{"formula": "amorphous InGaZnO4 (quenching rate = 3 K/ps) with one O atom replaced by N", "case": "oxygen site, original nearest neighbors: Zn 1.99 Å, In 2.03 Å, In 2.05 Å", "xc": "HSE06 (relaxed in HSE06)", "remark": "a learned potential made the glass; not checked against measurements, and a related check on crystals missed; the RPA puts such levels lower in energy; one site in one model", "(-/+) CTL below the CBM [eV]": 1.01}